Q: What does PBE0-D3(BJ)/SMD//B3LYP-D4 give for aqueous Hf-O scission with H3PO4 as the etching species (Hf(OH)2F-OHf(OH)3 cluster for HfO2) (explicit solvation by 3 extra H2O, etchant conc. 1 M, alternate mechanism to the lowest found, via initial addition of the new ligand to the metal) (remark: this method missed its lab check; the vibrations don't confirm a saddle; the metal has fewer neighbors than in many solids, so may react far more easily than its film; the metal may hold too few waters; ωB97M-V's barriers on metals are below measured ones; forms with a further bridge, which can be much lower, were left out)?
A: The Gibbs free energy barrier at 25 °C (largest rise from the reactants or any preceding minimum) is 66.2 kJ mol⁻¹.

Q: What does ωB97M-V/SMD//B3LYP-D4 give for the aqueous cleavage of the Si-Si bond of Si(SiH3)2(OH)-SiH3 (a cluster model of silicon) by OH⁻ (3 further explicit waters, etchant at 1 mol/L, associative path) (remark: this method missed its lab check)?
A: The Gibbs free energy barrier at 25 °C (largest rise from the reactants or any preceding minimum) is 49.0 kJ mol⁻¹, the log10(k_Eyring/s⁻¹) per bond at 25 °C with 1 mol/L etchant is 4.2 and the per-bond log_10(k_TST/L mol⁻¹ s⁻¹) at 25 °C in the dilute limit is 6.9.

Q: What does PBE0-D3(BJ)/SMD//B3LYP-D4 give for the aqueous cleavage of the Si-O bond of Si(OSiH3)2(CH3)-OSiH3 (a cluster model of a low-k organosilicate) by HF with H3O⁺ (3 further explicit waters, etchant at 1 mol/L, its parts already together, direct path with no adduct) (remark: this method missed its lab check)?
A: The Gibbs free energy barrier at 25 °C (largest rise from the reactants or any preceding minimum) is 90.1 kJ mol⁻¹ and the log10 of the pseudo-first-order Eyring rate constant per bond in s⁻¹ at 25 °C and 1 mol/L preassociated etchant is -3.0.

Task: estimate the r2SCAN-D4/SMD//B3LYP-D4 result for the aqueous cleavage of the Si-Si bond of Si(AsH2)(SiH3)(OH)-SiH3 (a cluster model of silicon with arsenic) by water (alternative associative route rather than the lowest found, in neat water with 3 additional explicit waters) (remark: this method missed its lab check).
Answer: Gibbs free energy barrier at 25 °C (largest rise from the reactants or any preceding minimum) 105.5 kJ mol⁻¹

Q: What does ωB97M-V/C-PCM//B3LYP-D4 give for the aqueous cleavage of the Sn-O bond of Sn(CH3)(OH)2-OSn(OH)2CH3 (a cluster model of a tin-oxo resist) by acetic acid (pathway with the entering group first bound to the metal, at 1 M etchant with 3 more explicit waters) (remark: this method missed its lab check; rough, as its top isn't a saddle; the metal has fewer neighbors than in many solids, so may react far more easily than its film; the metal may hold too few waters; ωB97M-V's barriers on metals are below measured ones; forms with a further bridge, which can be much lower, were left out)?
A: The Gibbs free energy barrier at 25 °C (largest rise from the reactants or any preceding minimum) is 21.9 kJ mol⁻¹ and the log10(k_Eyring/s⁻¹) per bond at 25 °C with 1 mol/L etchant is 9.0.

Task: estimate the r2SCAN-D4/SMD//B3LYP-D4 result for Ge–Si bond oxidation in GeH(GeH3)2-SiH3 (SiGe model cluster) by aqueous HO2⁻ (3 additional explicit water molecules, 1 M etchant, stepwise oxidation) (remark: this method missed its lab check; ωB97M-V's barriers for Ge and SiGe are far above those from measured etch rates).
Answer: Gibbs free energy barrier at 25 °C (largest rise from the reactants or any preceding minimum) 34.4 kJ mol⁻¹ and log10(k_Eyring/s⁻¹) per bond at 25 °C with 1 mol/L etchant 6.8

Q: What does ωB97M-V/SMD//B3LYP-D4 give for the aqueous cleavage of the Si-N bond of Si(NH2)3-NH2 (a cluster model of silicon nitride) by water (helped by acetic acid) (3 added explicit waters, c(etchant) = 1 mol/L, along the associative path) (remark: this method missed its lab check; ωB97M-V's Si-N barriers are far below those from measured etch rates)?
A: The Gibbs free energy barrier at 25 °C (largest rise from the reactants or any preceding minimum) is 37.3 kJ mol⁻¹ and the log10(k_Eyring/s⁻¹) per bond at 25 °C with 1 mol/L etchant is 6.3.

Task: estimate the ωB97M-V/SMD//B3LYP-D4 result for the aqueous cleavage of the Si-O bond of Si(OH)3-OAl(OH)3⁻ (a cluster model of a silicate of Al) by HF (3 added explicit waters, c(etchant) = 1 mol/L, along the associative path) (remark: this method missed its lab check; the metal has fewer neighbors than in many solids, so may react far more easily than its film; the metal may hold too few waters; forms with a further bridge, which can be much lower, were left out).
Answer: Gibbs free energy barrier at 25 °C (largest rise from the reactants or any preceding minimum) 62.6 kJ mol⁻¹ and log10(k_Eyring/s⁻¹) per bond at 25 °C with 1 mol/L etchant 1.8

Q: What does PBE0-D3(BJ)/SMD//B3LYP-D4 give for the rupture of the Si–N linkage of SiH(OH)2–NHSiH3 (a molecular model of silicon nitride) on reaction with the F⁻ ion in water (extra explicit waters: 3, etchant: 1 M, mechanism: associative, path: alternative to the lowest found) (remark: this method missed its lab check; ωB97M-V's Si-N barriers are far below those from measured etch rates)?
A: The Gibbs free energy barrier at 25 °C (largest rise from the reactants or any preceding minimum) is 64.8 kJ mol⁻¹.

Q: What does LC-ωPBE-D3(BJ)/SMD//B3LYP-D4 give for the breaking of the Si-N bond by OH⁻(aq) in SiN_x modeled as the cluster SiF3-NH2 (3 added explicit waters, c(etchant) = 1 mol/L, along the associative path) (remark: this method missed its lab check; ωB97M-V's Si-N barriers are far below those from measured etch rates)?
A: The Gibbs free energy barrier at 25 °C (largest rise from the reactants or any preceding minimum) is 45.9 kJ mol⁻¹ and the log10(k_Eyring/s⁻¹) per bond at 25 °C with 1 mol/L etchant is 4.8.

Q: What does DLPNO-CCSD(T)/CBS//B3LYP-D4 plus ωB97M-V/SMD solvation give for the acid-assisted hydrolytic rupture of the Si–Cl bond in SiH(SiH3)2–Cl (a cluster mimicking halogen-etched silicon) by the H3O⁺ ion in aqueous media (1 M etchant, +3 explicit H2O, direct reaction, no adduct formed) (remark: this method missed its lab check; probably too high, as the hydronium must stay beside the bond)?
A: The Gibbs free energy barrier at 25 °C (largest rise from the reactants or any preceding minimum) is 113.1 kJ mol⁻¹ and the log10(k_Eyring/s⁻¹) per bond at 25 °C with 1 mol/L etchant is -7.0.

Task: estimate the ωB97M-V/C-PCM//B3LYP-D4 result for the aqueous cleavage of the Si-O bond of Si(OH)3-OH by HO2⁻ (keeping its O-O bond) (3 added explicit waters, c(etchant) = 1 mol/L, along the associative path) (remark: this method missed its lab check).
Answer: Gibbs free energy barrier at 25 °C (largest rise from the reactants or any preceding minimum) 61.1 kJ mol⁻¹ and log10(k_Eyring/s⁻¹) per bond at 25 °C with 1 mol/L etchant 2.1

Q: What does r2SCAN-D4/SMD//B3LYP-D4 give for the aqueous cleavage of the Sn-O bond of Sn(OH)3-OGa(OH)2(H2O) (a cluster model of an oxide of In, Ga, Zn or Sn, such as IGZO or ITO) by oxalic acid (pathway with the entering group first bound to the metal, at 1 M etchant with 3 more explicit waters) (remark: this method missed its lab check; the metal has fewer neighbors than in many solids, so may react far more easily than its film; the metal may hold too few waters; ωB97M-V's barriers on metals are below measured ones; forms with a further bridge, which can be much lower, were left out)?
A: The Gibbs free energy barrier at 25 °C (largest rise from the reactants or any preceding minimum) is 52.4 kJ mol⁻¹ and the log10(k_Eyring/s⁻¹) per bond at 25 °C with 1 mol/L etchant is 3.6.

Task: estimate the r2SCAN-D4/SMD//B3LYP-D4 result for the oxidation by H2O2(aq) combined with H3O⁺ of the indium-phosphorus bond in the In(OH)2(H2O)-PH2 cluster used to model InP (3 additional explicit water molecules, 1 M preassociated etchant, stepwise oxidation) (remark: this method missed its lab check; the metal has fewer neighbors than in many solids, so may react far more easily than its film; the metal may hold too few waters; ωB97M-V's barriers on metals are below measured ones).
Answer: ΔG‡(25 °C, largest rise from reactants or any earlier minimum, incl. off-path) 65.0 kJ mol⁻¹ and log10 of the pseudo-first-order Eyring rate constant per bond in s⁻¹ at 25 °C and 1 mol/L preassociated etchant 1.4

Task: estimate the PBE0-D3(BJ)/SMD//B3LYP-D4 result for aqueous Ge-O scission with HF as the etching species (GeCl(OH)2-OGeH3 cluster for GeO2) (3 added explicit waters, c(etchant) = 1 mol/L, along the associative path) (remark: this method missed its lab check).
Answer: Gibbs free energy barrier at 25 °C (largest rise from the reactants or any preceding minimum) 37.3 kJ mol⁻¹ and log10(k_Eyring/s⁻¹) per bond at 25 °C with 1 mol/L etchant 6.3

Q: What does PBE0-D3(BJ)/SMD//B3LYP-D4 give for the aqueous cleavage of the Si-N bond of SiH2(NH2)-NHSiH3 (a cluster model of hydrogen-rich nitride or polysilazane) by F⁻ (3 added explicit waters, c(etchant) = 1 mol/L, along the associative path) (remark: this method missed its lab check; ωB97M-V's Si-N barriers are far below those from measured etch rates)?
A: The Gibbs free energy barrier at 25 °C (largest rise from the reactants or any preceding minimum) is 71.6 kJ mol⁻¹ and the log10(k_Eyring/s⁻¹) per bond at 25 °C with 1 mol/L etchant is 0.2.

Q: What does PBE0-D3(BJ)/SMD//B3LYP-D4 give for the aqueous cleavage of the Si-O bond of Si(OH)2F-OSi(OH)3 (a cluster model of SiO2) by H2O2 (keeping its O-O bond) (3 further explicit waters, etchant at 1 mol/L, associative path) (remark: this method missed its lab check)?
A: The Gibbs free energy barrier at 25 °C (largest rise from the reactants or any preceding minimum) is 77.8 kJ mol⁻¹ and the log10(k_Eyring/s⁻¹) per bond at 25 °C with 1 mol/L etchant is -0.8.

Task: estimate the ωB97M-V/C-PCM//B3LYP-D4 result for Ge–Ge oxidation in GeH2(GeH3)–GeH3 (Ge cluster model) by HO2⁻(aq) (extra explicit H2O: 3, etchant: 1 mol/L, mechanism: one-step oxidation) (remark: this method missed its lab check; probably too high, as this functional overestimates saddles with a long O-O bond; ωB97M-V's barriers for Ge and SiGe are far above those from measured etch rates).
Answer: Gibbs free energy barrier at 25 °C (largest rise from the reactants or any preceding minimum) 113.5 kJ mol⁻¹ and log10(k_Eyring/s⁻¹) per bond at 25 °C with 1 mol/L etchant -7.1

Q: What does PBE0-D3(BJ)/SMD//B3LYP-D4 give for the aqueous cleavage of the In-O bond of In(OH)2(H2O)-OZn(OH)(H2O)2 (a cluster model of an oxide of In, Ga, Zn or Sn, such as IGZO or ITO) by OH⁻ (with 3 extra water molecules treated explicitly, 1 mol L⁻¹ etchant, via hydrolysis) (remark: this method missed its lab check; the metal has fewer neighbors than in many solids, so may react far more easily than its film; the metal may hold too few waters; ωB97M-V's barriers on metals are below measured ones; forms with a further bridge, which can be much lower, were left out)?
A: The Gibbs free energy barrier at 25 °C (largest rise from the reactants or any preceding minimum) is 34.2 kJ mol⁻¹ and the log10(k_Eyring/s⁻¹) per bond at 25 °C with 1 mol/L etchant is 6.8.

Q: What does r2SCAN-D4/SMD//B3LYP-D4 give for the Si(NH2)F2-NH2 + H3O⁺ acid hydrolysis reaction in water (Si–N cleavage, silicon nitride cluster model) (3 added explicit waters, c(etchant) = 1 mol/L, along the associative path) (remark: this method missed its lab check; another path, with a much lower barrier, may be taken instead; ωB97M-V's Si-N barriers are far below those from measured etch rates)?
A: The Gibbs free energy barrier at 25 °C (largest rise from the reactants or any preceding minimum) is 57.0 kJ mol⁻¹ and the log10(k_Eyring/s⁻¹) per bond at 25 °C with 1 mol/L etchant is 2.8.

Task: estimate the PBE0-D3(BJ)/SMD//B3LYP-D4 result for the aqueous cleavage of the Si-O bond of SiF3-OB(OH)3⁻ (a cluster model of borosilicate glass) by F⁻ (3 added explicit waters, c(etchant) = 1 mol/L, along the associative path) (remark: this method missed its lab check; continuum solvation is poor at so high a charge).
Answer: Gibbs free energy barrier at 25 °C (largest rise from the reactants or any preceding minimum) 49.1 kJ mol⁻¹ and log10(k_Eyring/s⁻¹) per bond at 25 °C with 1 mol/L etchant 4.2

Q: What does r2SCAN-D4/SMD//B3LYP-D4 give for HF2⁻ attack on cluster-modeled low-k organosilicate (Si(CH3)2F-OSiH3) in water with Si-O bond rupture (3 added explicit waters, c(etchant) = 1 mol/L, along the associative path) (remark: this method missed its lab check)?
A: The Gibbs free energy barrier at 25 °C (largest rise from the reactants or any preceding minimum) is 57.4 kJ mol⁻¹ and the log10(k_Eyring/s⁻¹) per bond at 25 °C with 1 mol/L etchant is 2.7.

Task: estimate the PBE0-D3(BJ)/SMD//B3LYP-D4 result for the aqueous cleavage of the Si-O bond of SiF3-OSiF3 (a cluster model of SiO2) by HF (3 further explicit waters, etchant at 1 mol/L, associative path) (remark: this method missed its lab check).
Answer: Gibbs free energy barrier at 25 °C (largest rise from the reactants or any preceding minimum) 30.9 kJ mol⁻¹ and log10(k_Eyring/s⁻¹) per bond at 25 °C with 1 mol/L etchant 7.4

Q: What does ωB97M-V/SMD//B3LYP-D4 give for Ge–Si bond cleavage in GeH2(SiH3)-SiH3 (a cluster model of SiGe) by F⁻ in aqueous solution (1 M etchant, +3 explicit H2O, direct reaction, no adduct formed) (remark: this method missed its lab check; ωB97M-V's barriers for Ge and SiGe are far above those from measured etch rates)?
A: The Gibbs free energy barrier at 25 °C (largest rise from the reactants or any preceding minimum) is 168.5 kJ mol⁻¹, the log10(k_Eyring/s⁻¹) per bond at 25 °C with 1 mol/L etchant is -16.7 and the per-bond log_10(k_TST/L mol⁻¹ s⁻¹) at 25 °C in the dilute limit is -16.7.